Simulation summary

[rev-vdW-DF2] Ru(C11H16N)2 (solid), molecular crystal, space group P21212, 2 formula units per primitive cell, hypothetical packing copied from the Fe analogue: average length of the Ru–C bonds = 2.199 angstrom, closest approach of hydrogen atoms in different molecules = 2.16 angstrom, minimum intermolecular C–H distance = 2.81 angstrom, closest approach of carbon atoms in different molecules = 3.42 angstrom
[rev-vdW-DF2] solid Ru(C5H3BrI)(C5H5) (C5H3BrI has SMILES Brc1c[cH-]cc1I), molecular crystal, space group P212121, 4 formula units per primitive cell, hypothetical packing copied from the Fe analogue: average length of the Ru–C bonds = 2.181 angstrom, minimum intermolecular I–Br distance = 3.52 angstrom, minimum intermolecular C–H distance = 2.70 angstrom, minimum intermolecular Br–C distance = 3.40 angstrom, minimum intermolecular Ru–C distance = 4.38 angstrom
[rev-vdW-DF2] solid Ru(C5Me5)(C11H11) (C11H11 has SMILES Cc1ccc(C)[c-]2cccc12), molecular crystal, space group P21/c, Z = 4 in the primitive cell: average length of the Ru–C bonds = 2.190 angstrom, minimum intermolecular C–H distance = 2.63 angstrom, closest approach of hydrogen atoms in different molecules = 2.22 angstrom, closest approach of carbon atoms in different molecules = 3.42 angstrom
[rev-vdW-DF2] Ru3(CO)10(NO)2 (solid), molecular crystal, space group P21/c, Z = 4 in the primitive cell (remark: the crystal wasn't fully relaxed): average length of the Ru–C bonds = 1.931 angstrom, average length of the Ru–N bonds = 2.056 angstrom, mean Ru-Ru bond length = 2.913 Å, mean bridged Ru-Ru distance = 3.193 Å, minimum intermolecular O–C distance = 2.98 angstrom, minimum intermolecular O–N distance = 3.06 angstrom
[rev-vdW-DF2] solid Ru(tfac)2(CO)2, P-1 molecular crystal, primitive cell of 2 formula units, disorder represented by an ordered model: average length of the Ru–C bonds = 1.867 angstrom, average length of the Ru–O bonds = 2.066 angstrom, minimum intermolecular F–H distance = 2.35 angstrom, minimum intermolecular O–H distance = 2.48 angstrom, minimum intermolecular O–C distance = 3.18 angstrom, minimum intermolecular Ru–C distance = 4.33 angstrom